DFT results

Formula  Method  Remark  Energy of the lowest-energy site referenced to the adatom on the pristine sheet [eV]
single Re adatom on freestanding graphene with a six-atom vacancy where one complete ring is removed  RPBE on r²SCAN+rVV10 geometries  the same calculation in r2SCAN+rVV10 missed its lab check  -8.96